Q: What does DFT (r2SCAN) give for Te-substituted BP (F-43m, 1.56% Te occupancy on the P site, 6.7×10²⁰ cm⁻³) (regularly spaced neutral dopants, constrained to the pristine r2SCAN cell, no SO coupling) (remark: not checked against measurements)?
A: The number of free electrons per dopant is 1.

Q: What does LAK on r2SCAN geometries give for a Ga atom (bonded to 5 O; 3.48 Å from the defect) at interstitial H (charge -1; as a hydroxyl; nearest metals Ga at 2.3 Å, Ga at 2.5 Å, Ga at 2.7 Å, Ga at 2.8 Å and Ga at 3.0 Å) in amorphous Ga2O3 (remark: such values missed their lab check; a learned potential made the glass; metals trap two of the electrons; includes a lasting rearrangement of the glass)?
A: The quadrupole coupling C_Q of ⁷¹Ga is -12.2 MHz.

Task: estimate the r2SCAN+rVV10//rev-vdW-DF2 result for the decomposition of SiHCl3* to SiCl3* + H* over silicon-terminated Mo3Si(110) with preadsorbed nitrogen (11.8 atoms/nm²) (1.35 nm² surface supercell) (remark: the same calculation in rev-vdW-DF2 missed its lab check on clean surfaces' barriers; the layer has a lower arrangement that the search missed; the surface itself rearranges; counts from the reactant's rearranged layer; may include a further rebuilding of the surface; it binds differently on the clean surface; the clean surface's value is doubtful).
Answer: energy of the transition state less that on the clean surface, both relative to the gas 0.56 eV

Task: estimate the PBE0-D3(BJ) on r2SCAN+rVV10 geometries result for the reaction Al-N + NH3 → Al-NH2 + H-N of one molecule with one Al-N bond in amorphous Al3O3N (mean over 3 typical bonds) (remark: the same calculation in r2SCAN+rVV10 missed its lab check on reaction energies; a learned potential made the glass; the search is unsure in glasses with a metal; at some sites the attacked bond doesn't fully break; at some sites it includes a lasting rearrangement of the glass).
Answer: reaction energy (from the free gas and the empty glass, negative if favourable) 1.60 eV

Q: What does DFT (r2SCAN) give for W on Si's site at the C core of the basal 90° Shockley partial in SiC (P63mc) (4H polytype, Burgers vector 1/3⟨1-100⟩, line along ⟨11-20⟩, glide plane (0001), core structure: glide set, with the single-period reconstruction, one defect per 12.3 Å of line)?
A: The distance from W to its nearest atom (at the core, charge 0) is 1.83 Å, the Löwdin charge of W (at the core, charge 0) is 1.16 e, the distance of its best site from the core's centre (charge 0) is 1.4 Å and the excess Voronoi volume of its best site in the clean core (charge 0) is 2.1 %.

Q: What does DFT (r2SCAN) give for monoclinic Hf0.5Zr0.5O2, space group P21/c, doped with terbium (6.25% of cation sites) and containing 1.56% compensating oxygen vacancies (zero external stress, random alloy modelled by one Hf15Zr15Tb2O63 SQS)?
A: The mean static permittivity (at fixed strain) is 18.6, the lowest principal static permittivity (at fixed strain) is 15.8, the middle principal static permittivity (at fixed strain) is 19.2 and the highest principal static permittivity (at fixed strain) is 20.8.

Q: What does rev-vdW-DF2 give for the reaction HfCp2(NH)Cl2* → Hf(HCl)Cp2NCl* on Hf/N-terminated HfN(100) (remark: this method missed its lab check; the path's real top is probably higher; probably too high; only an estimate, as no saddle converged)?
A: The activation barrier from the adsorbed reactant is 3.19 eV.

Q: What does r2SCAN+rVV10 give for the band of the Hf-F stretch of F bonded to Hf and Mo (mixed with the symmetric Mo-F stretch of F bonded to Hf and Mo; the highest in wavenumber of 3 such; one mode per cell) at the reacting site after the step MoF6 → MoF5* + F* on bare monoclinic HfO2(-111) (1.3 nm² cell) (remark: such values missed their lab check in r2SCAN+rVV10; other bonds also changed, which the equation doesn't show; the product may have lower forms)?
A: The harmonic wavenumber is 520 cm-1.

Task: estimate the PBEsol on r2SCAN geometries result for Ir on Si's site in TiSi2 (Cmcm) (the lowest of the inequivalent sites, rich limits set by the pure elements or spontaneous vacancies, ignoring other compounds) (remark: not checked against measurements).
Answer: solution energy (Ti-rich, Ir from bulk Ir) -1.33 eV and solution energy (Si-rich, Ir from bulk Ir) -0.33 eV

Q: What does PBEsol on HSE06 geometries give for the N-Ga pair (N(O)–Ga(In)) in c-In2O3 (charge +2, spin 1/2, on the In site with 6 O at a mean 2.19 Å, about C1 symmetry, nucleus: Ga with 4 O at 1.91 to 2.05 Å and 1 N at 1.92 Å, part of the defect, 1.92 Å from the atom with the most spin) (remark: the isotropic part lacks core polarization)?
A: The isotropic ⁶⁹Ga hyperfine coupling a is -83.0 MHz and the axial ⁶⁹Ga hyperfine coupling b (A∥ = a + 2b) is 3.13 MHz.

Task: estimate the G₀W₀@r2SCAN + r2SCAN+rVV10 relaxation energies result for Zr on the Mg site in ordered Mg0.75Cd0.25Te (P-43m, #215) (ordered phase of the alloy) (remark: spin-orbit coupling matters here, and is left out; less sure for a partly filled d or f shell; the host's gap may be too narrow; not converged with the cell's size; not checked against measurements).
Answer: transition level above valence band (+2/+1) 1.54 eV

Task: estimate the DFT (r2SCAN) result for Br(i) diffusion in Ni2Al3 (P-3m1, #164) (in its equilibrium configuration Br kicks out a host Ni atom and occupies its site) (remark: not checked against measurements; the lowest interstitial has a host atom off its site, which may take a high barrier to reach; reaching this path from the most stable site may cost more).
Answer: migration barrier for diffusion within the (001) plane (without zero-point energy) 1.04 eV and migration barrier for diffusion within the (001) plane (with zero-point energy) 1.03 eV

Task: estimate the HSE06 on r2SCAN+rVV10 geometries result for a free-standing (010) film of 6 cation layers cut from polar orthorhombic (Pca21) Hf0.5Zr0.5O2 (polar axis c, Hf and Zr in alternate planes, with 2 × (O added as a peroxide) on each face per 27 Å² cell) (remark: not checked against measurements; the bare film is only metastable).
Answer: energy change from the bare film (per O added as a peroxide, taking up O2, negative if favorable) 0.298 eV and change in ionisation energy from the bare film (from the bulk band edge, mean of both faces) 1.16 eV

Q: What does DFT (r2SCAN) give for a Ga atom (bonded to 4 O at 1.82 to 1.88 Å) (the 2nd highest in coupling of 3 such) in amorphous ternary oxide containing gallium and zinc in a mole ratio of 1 to 1 (melt-quench model no. 4, without defects) (remark: such values missed their lab check; a learned potential made the glass)?
A: The quadrupole coupling C_Q of ⁷¹Ga is 11.0 MHz and the field-gradient asymmetry η is 0.25.

Q: What does r2SCAN+rVV10 give for antipolar orthorhombic (Pbca) HfO2 with Gd on 6.25% of the cation sites and F on 3.12% of the anion sites (stress-free, one quasi-random Hf30Gd2O62F2 cell) (remark: not checked against measurements)?
A: The energy relative to the polar Pca21 phase is -16.2 meV per formula unit.

Q: What does binary-encounter-Bethe (BEB) theory on G0W0 levels//ωB97X-D3(BJ) give for gaseous Ni(O2CH) (name: (formato)nickel) (remark: not checked against measurements)?
A: The peak total electron-impact ionization cross section is 9.92 Å² and the electron energy at the peak of the ionization cross section is 102 eV.